{"compound": "In4GaAlN6", "space_group": "P3, trigonal", "system": "[11-20]–[1-100] shear strain: +4.5%", "method": "r²SCAN", "calculated smallest direct gap [eV]": 0.689}
{"compound": "CaPt2ZnSn", "space_group": "P4/nmm, tetragonal", "method": "HSE", "electronic density of states near the Fermi level (within about 0.2 eV) [states/eV per atom]": 0.398}